Simulation summary

DFT (PBEsol) run on Au2Ti(001) in I4/mmm, 8.5 Å film finished: mean nearest-neighbour distance = 2.773 Å, z_max − z_min of the slab's atomic positions = 7.017 Å, shortest interatomic distance = 2.765 Å
r2SCAN meta-GGA run on WVSi4(010) in Cmmm, 11.7 Å film finished: mean nearest-neighbour distance = 2.515 Å, z_max − z_min of the slab's atomic positions = 10.16 Å, shortest interatomic distance = 2.472 Å
DFT (PBEsol) run on zinc-blende cadmium sulfide(110), 12.5 Å film finished: mean nearest-neighbour distance = 2.485 Å, z_max − z_min of the slab's atomic positions = 10.66 Å, shortest interatomic distance = 2.453 Å
DFT (PBE) run on K2Ge2CS in P3m1, (11-20) surface, 5.2 Å film finished: mean nearest-neighbour distance = 2.392 Å, z_max − z_min of the slab's atomic positions = 6.375 Å, shortest interatomic distance = 1.924 Å
DFT (PBE) run on Sr2Ag2AsPb(11-20) in P-6m2, 7.1 Å film finished: mean nearest-neighbour distance = 2.863 Å, z_max − z_min of the slab's atomic positions = 5.396 Å, shortest interatomic distance = 2.584 Å
DFT (PBEsol) run on rock-salt magnesium oxide(001), 10.5 Å film finished: mean nearest-neighbour distance = 2.102 Å, z_max − z_min of the slab's atomic positions = 8.492 Å, shortest interatomic distance = 2.092 Å
DFT (PBEsol) run on NbTiO4(100) in Cmmm, 6.6 Å film finished: mean nearest-neighbour distance = 1.897 Å, z_max − z_min of the slab's atomic positions = 6.231 Å, shortest interatomic distance = 1.810 Å
DFT (PBE) run on Ti2CaSrO6(100) in I-42m, 10.9 Å film finished: mean nearest-neighbour distance = 1.987 Å, z_max − z_min of the slab's atomic positions = 10.16 Å, shortest interatomic distance = 1.770 Å
DFT (PBE) run on MoWTa(010) in Fmm2, 6.9 Å film finished: mean nearest-neighbour distance = 2.735 Å, z_max − z_min of the slab's atomic positions = 4.684 Å, shortest interatomic distance = 2.703 Å
DFT (PBEsol) run on PtZrSi(001) in Pnma, 15.1 Å film finished: mean nearest-neighbour distance = 2.556 Å, z_max − z_min of the slab's atomic positions = 13.72 Å, shortest interatomic distance = 2.416 Å
DFT (PBE) run on B1 lanthanum antimonide(001), 13.1 Å film finished: mean nearest-neighbour distance = 3.231 Å, z_max − z_min of the slab's atomic positions = 9.901 Å, shortest interatomic distance = 3.188 Å
DFT (PBE) run on Al8LaK(010) in C2/m, 4.4 Å film finished: mean nearest-neighbour distance = 2.799 Å, z_max − z_min of the slab's atomic positions = 3.570 Å, shortest interatomic distance = 2.623 Å
DFT (PBE) run on TiHfSbP(11-20) in P6_3mc, 7.5 Å film finished: mean nearest-neighbour distance = 2.511 Å, z_max − z_min of the slab's atomic positions = 6.086 Å, shortest interatomic distance = 2.372 Å
DFT (PBEsol) run on Ga3P2As(100) in I-4m2, 7.8 Å film finished: mean nearest-neighbour distance = 2.352 Å, z_max − z_min of the slab's atomic positions = 6.398 Å, shortest interatomic distance = 2.322 Å
DFT (PBEsol) run on HgMnTe2(11-20) in R3m, 6.8 Å film (remark: not the ground state) finished: mean nearest-neighbour distance = 2.679 Å, z_max − z_min of the slab's atomic positions = 5.043 Å, shortest interatomic distance = 2.635 Å
DFT (PBEsol) run on CuAl(10-10) in R-3m, 4.8 Å film finished: mean nearest-neighbour distance = 2.468 Å, z_max − z_min of the slab's atomic positions = 3.984 Å, shortest interatomic distance = 2.457 Å